Simulation summary

formula, space group, system, theory, remark, result, experiment
CuAu-I ordered InGaAs2, P-4m2, -, SCAN, -, theoretical band gap 0.0 eV, "Ga0.5In0.5As (alloy, F-43m): band gap 0.81 eV"
Al2PAs, P3m1, -, PBEsol, -, "lowest q = 0 optical phonon frequency ν_opt (minus sign if imaginary) 82.63 1/cm; orientationally averaged electronic relative permittivity εr,∞ 8.956", -
TiNb4C2N3, R-3m, at 7.5 GPa, PBEsol, -, theoretical band gap 0.0 eV, -
Ruddlesden–Popper Sr3Ti2O7, -, -, PBEsol, -, ρ 5.098 g/cc; average nearest-neighbor distance 2.103 Å; cell parameter a 3.890 Å; c 20.25 Å; average Ti-site bond length (6 nearest neighbors) 1.952 Å, "a = 3.9, c = 20.4 Å (Ruddlesden-Popper)"
Sr2HfPbO6 (strontium hafnium lead oxide), P4/mmm, -, PBEsol, -, volume per atom 14 Å³/atom, -
Cu-Bi compound CuBi, P63/mmc, uniaxial strain ∥ [1-100]: +2.4%, PBEsol, -, avg. transverse strain εT -0.809 %, -
MnPdTe2 (manganese palladium telluride), P-3m1, "ε = -1.5% along [0001], all other strain components zero", SevenNet-0 (machine-learned potential), -, strain energy 1.746 meV/atom; uniaxial normal stress (compression negative) -1.635 GPa, -
Mn3Ir, P63/mmc, -, PW91, -, volume per atom 12 Å³/atom, -
ScAlO3 (scandium aluminum oxide), R-3c, -, LDA, -, electron effective mass m* 2.21 m0, -
NbAlB4, Pmmm, -, MACE-MPA-0 (machine-learned potential), without LO-TO splitting, ω_max(Γ) 802 1/cm, -
HfTiGeSi3, C2, -, revTPSS, -, DOS near EF (about ±0.2 eV) 0.346 states/eV per atom, -
Li4SrSe2Br2, P4/mmm, uniaxial strain ∥ [110]: -0.75%, PBE, -, cell parameter a 4.541 Å; c 11.34 Å; ρ 3.075 g/cc; average nearest-neighbor distance 2.640 Å; minimum first-shell distance around Br 2.866 Å; longest Br–neighbour distance in the first coordination sphere 3.226 Å, -